ordered WS0.75Se0.75Te0.5 in P3m1, point defect Cl_Te (site 1 of 2), 1-in-6 replacement by r²SCAN+D3(BJ) -> a-axis length 3.282 Å, unit-cell parameter c 26.26 Å, average distance from the dopant site to its 3 nearest neighbors 2.484 Å, change in cell volume per atom -1.083 %
ZrGeSi4N8 in P1 by HSE06@PBE -> computed bandgap 3.69 eV
beta-lead(II) oxide, 2D form, 1-layer slab by r²SCAN+rVV10 -> electron effective mass m* 0.41 m₀
MnP-type iridium monosilicide in Pnma, (001) surface, film 6.3 angstroms in thickness by GGA-PBEsol -> surface energy σ 2.41 J m⁻²
ordered GaP0.5As0.5 in Pmc21, (110) surface, film 6.9 angstroms in thickness by PW91 (remark: doubtful: it includes the strain energy of another functional's geometry) -> surface energy σ 0.54 J m⁻²
BeTiB in P-6m2 by PET-OMAD-S (machine-learned potential) -> volume 9.6 A^3/atom
ordered Na1.5Li0.5CO3 in Cm by HSE06@PBE -> computed bandgap 5.83 eV
Janus PtSSe in P3m1, sheet, 5 layers by PBE+D3(BJ) (remark: doubtful) -> WF 5.64 eV
ε-iron, (0001) surface, film 15.4 angstroms in thickness by GGA-PBEsol (remark: doubtful) -> mean NN distance 2.350 Å, slab thickness between the outermost nuclei 13.33 Å, closest atom–atom distance 2.324 Å
LaPtGe in I41md, (110) surface, film 4.6 angstroms in thickness by PET-OMat-S (machine-learned potential) -> surface energy σ 0.90 J m⁻²
LiSbSe2 in P21/m, (010) surface, film 17.2 angstroms in thickness by HSE06@PBE (remark: doubtful: the step to a band edge, which was taken from another method's bands, may not hold here) -> computed minimum direct band gap 0.737 eV
NbSeSBr2 in P-1, 2D form, 1-layer slab by LDA -> EA 3.88 eV
ordered GaAs0.8Sb0.2 in Cm by GGA-PBEsol -> a-axis length 13.48 Å, cell length b 4.074 Å, unit-cell parameter c 9.957 Å, density 5.378 g/cm3, mean NN distance 2.467 Å, β angle of the conventional unit cell 119.6 deg
AgCu2Sn in Cmcm, (001) surface, film 4.4 angstroms in thickness by r²SCAN -> surface energy σ 0.89 J m⁻²
CoCuAl in I4mm, (110) surface, film 6.0 angstroms in thickness by r²SCAN -> D(E) averaged from about 0.2 eV below to about 0.2 eV above E_F 0.499 states/eV per atom, spin polarization ratio near the Fermi energy -33.04 %, highest spin moment of any atom 1.461 μB
Be3La2P4 in P-6m2 by GGA-PBE -> E_f -0.68 eV atom⁻¹
SnGeSi in P3m1, neutral point defect V_Si (next to 3 Ge and 1 Sn), 24-site supercell by r²SCAN -> D(E) averaged from about 0.4 eV below to about 0.4 eV above E_F 0.203 states/eV per atom
half-Heusler LuPtBi in F-43m by LDA -> volume 23.0 A^3/atom
fluorite-type platinum dialuminide in Fm-3m, (110) surface, film 6.3 angstroms in thickness by PET-MAD-S 1.6 (machine-learned potential) -> surface energy σ 1.48 J m⁻²
IrPd2NiGe2 in P-4m2, (001) surface, 19.3 Å film by GGA-PBE -> WF 4.67 eV
ordered SnSi1.5Ge0.5C2 in Cm, neutral point defect Ge_Si (next to 2 C), 30-site supercell by GGA-PBE -> D(E) averaged from about 0.4 eV below to about 0.4 eV above E_F 0.096 states/eV per atom
HfSeTe in P3m1, sheet, 3 layers by PBE+D3(BJ) (remark: doubtful) -> WF 4.86 eV
ordered Zn0.5Cd0.5Rh2O4 in F-43m by SevenNet-l3i5 (machine-learned potential) -> modulus of rigidity (Hill average) 29.23 GPa, Young's modulus (Voigt–Reuss–Hill average) 82.76 GPa, maximum zone-centre vibrational frequency of the computational cell 601.6 cm^-1, mixing energy relative to ZnRh2O4 and CdRh2O4 in the Fd-3m structure 14.7 meV atom⁻¹, Voigt-Reuss-Hill Poisson ratio ν_VRH 0.415, longitudinal acoustic velocity (polycrystalline average) 5.384 km s⁻¹
TiSnSe4 in C2/m, 2D form, 3 layers thick by PBE+D3(BJ) (remark: doubtful) -> energy of cleavage 0.41 J m⁻²
NiPt in R-3m by revPBE -> net magnetization 0.54 Bohr magnetons per atom; vs experimental value: NiPt (disordered, Fm-3m): saturation moment per atom = 0.25 μB (disordered, vibrating sample magnetometer)
AuPdSn2 in P-3m1, (11-20) surface, film 6.3 angstroms in thickness by PET-MAD-S 1.6 (machine-learned potential) -> surface energy σ 0.88 J m⁻²
monoclinic hafnium oxide in P21/c, (001) surface, film 7.9 angstroms in thickness by LDA -> E_vac − E_VBM 7.55 eV
TaTi3Si4 in Pmmm by WC+SOC -> D(E) averaged from about 0.4 eV below to about 0.4 eV above E_F 0.600 states/eV per atom
anti-ThCr2Si2-type La2BiO2, (100) surface, film 8.2 angstroms in thickness by SevenNet-l3i5 (machine-learned potential) -> surface energy σ 0.71 J m⁻²
TaNbO5 in P21/m, (010) surface, film 9.6 angstroms in thickness by LDA -> EA 4.47 eV
MgZr2TiBi2 in Immm by PET-OMat-S (machine-learned potential) (remark: without LO-TO splitting) -> highest optical phonon frequency at Γ 283 cm^-1
LaIrSi3 in I4mm by AM05 -> D(E) averaged from about 0.4 eV below to about 0.4 eV above E_F 0.319 states/eV per atom